Calculations on the gas-phase dissociative ionization e⁻ + NiCl2(NCMe) → NiCl2 + MeCN⁺ + 2 e⁻ (NCMe: acetonitrile) with ωB97M-V//ωB97X-D3(BJ) (remark: not checked against measurements) yield a thermochemical threshold energy at 0 K of 12.77 eV.

Calculations on atomic Ru adsorbed on Ru(10-15) with optB88-vdW//rev-vdW-DF2 (remark: the same calculation in rev-vdW-DF2 missed its lab check) yield a formation energy (against Ru(s)) of 0.39 eV.

With HSE06 on r2SCAN geometries, we obtain for an O atom (bonded to 1 Ga and 3 Zn; 2.93 Å from the defect) at an O vacancy holding one H (charge +1; as H on metal; the missing O was bonded to 2 Ga and 1 Zn; nearest metals Zn at 1.9 Å, Ga at 1.9 Å, Ga at 1.9 Å, Ga at 3.2 Å and Ga at 3.4 Å) in amorphous In-Ga-Zn oxide (In:Ga:Zn = 1:1:4) (remark: such values missed their lab check; a learned potential made the glass) a quadrupole coupling C_Q of ¹⁷O of -3.31 MHz.

Calculations on a slab model of the monoclinic HfO2 (-111) surface (P21/c, free-standing, 5 cation layers) (adsorbate-free (2 × 1) surface unit cell) with r2SCAN+rVV10 (remark: not checked against measurements) yield a mean cation Bader charge in cation layer 1 (counted from the surface, mean of both faces) of 2.62 e, a mean cation Bader charge in cation layer 2 (counted from the surface, mean of both faces) of 2.66 e and a mean cation Bader charge in cation layer 3 (counted from the surface, mean of both faces) of 2.66 e.

Calculations on gaseous W(NH2)⁻ (quintet, anion of: amidotungsten) with ωB97X-D3(BJ) yield a harmonic wavenumber (mode 1 of 6 in ascending order) of 350 cm-1, a harmonic wavenumber (mode 2 of 6 in ascending order) of 549 cm-1, a harmonic wavenumber (mode 3 of 6 in ascending order) of 586 cm-1, a harmonic wavenumber (mode 4 of 6 in ascending order) of 1532 cm-1, a harmonic wavenumber (mode 5 of 6 in ascending order) of 3475 cm-1 and a harmonic wavenumber (mode 6 of 6 in ascending order) of 3566 cm-1.

Calculations on Al on Cu's site in Cu3Al (Pmmn) (the 2b Cu site, with the a axis shorter than b) with RPBE + defect scattering theory (remark: not checked against measurements) yield a residual resistivity in the dilute limit (averaged over directions) of 2.23 μΩ cm per at.%.

Calculations on the gas-phase ion-pair formation e⁻ + WOCl4(NHMe2) → WOCl3(NHMe2)⁺ + Cl⁻ + e⁻ with ωB97M-V//ωB97X-D3(BJ) (remark: not checked against measurements) yield a thermochemical threshold energy at 0 K of 6.38 eV.

With r2SCAN+rVV10, we obtain for Si2Cl6 adsorbed on bare rutile TiO2(110) (coverage 0.87 per nm², intact) (remark: not checked against measurements; depends on the slab's thickness; at best metastable, as a reacted form is lower in r2SCAN+rVV10) an adsorption energy (negative if bound) of -0.80 eV.